Compound & Symmetry & Functional & Bulk modulus [GPa] & expt. \\
\hline
cubic AlTi3N4 & Pm-3m & r2SCAN & 287 & - \\
tetragonal Hf3Ge & I-4 & PBEsol & 128 & - \\
rhombohedral Ti5Ru6Sb3 & R3m & r2SCAN & 189 & - \\
Li18Cd11Sn9AsHS39 & P1 & r2SCAN & 37 & - \\
cubic Cr5O12 & Ia-3d & r2SCAN+U & 65 & - \\
GeTa2O6 & P-1 & r2SCAN & 118 & - \\
BiSb2O6 & C2/c & r2SCAN & 101 & - \\
tetragonal LaCuSb2 & P4/nmm & r2SCAN & 54 & - \\
orthorhombic Be5TiN4 & Pmma & r2SCAN & 229 & - \\
perovskite CdVO3 & - & r2SCAN+U & 200 & - \\
AlTiVO4 & Imma & r2SCAN & 209 & - \\
HfGe8Si3Se24 & P1 & r2SCAN+rVV10 & 23 & - \\
tetragonal Ir10Pt2Au16Be10Cd2Al5 & I4/m & r2SCAN & 180 & - \\
monoclinic Ta2V2C3 & C2/m & r2SCAN & 248 & - \\
cubic Ba3Sc2Te2O12 & Pn-3m & r2SCAN & 148 & - \\
monoclinic lead metaniobate & C2/c & r2SCAN+rVV10 & 110 & - \\
trigonal NaZr2S3 & P-3m1 & r2SCAN & 77 & - \\
triclinic NbV7O20 & P1 & r2SCAN & 32 & - \\
hexagonal KAu5 & P6/mmm & PBEsol & 100 & - \\
CaScGaSiO6 & P21/c & r2SCAN & 120 & - \\
Th2CdZnAs2N2 & Pccm & r2SCAN+rVV10 & 84 & - \\
rhombohedral CeZrC2 & R-3m & r2SCAN & 176 & - \\
Co3Ni5 & P-6m2 & r2SCAN & 224 & - \\
tetragonal yttrium dialuminide & I41/amd & r2SCAN & 73 & YAl2 (Fd-3m): bulk modulus 80 GPa \\